DFT results

Crystal, Case, Theory, Remark, Rise in G at 25 °C evaluated between the same two points as the ωB97M-V barrier [kJ/mol]
"aqueous Ga(OH)2(H2O)-OGa(OH)2(H2O) + HCl reaction (Ga–O cleavage, Ga2O3 cluster model)", "3 extra explicit H2O, [preassociated etchant] = 1 M, via initial coordination of the entering group to the metal", B3LYP-D4/C-PCM, "this method missed its lab check; the metal has fewer neighbors than in many solids, so may react far more easily than its film; the metal may hold too few waters; ωB97M-V's barriers on metals are below measured ones; forms with a further bridge, which can be much lower, were left out", 12.7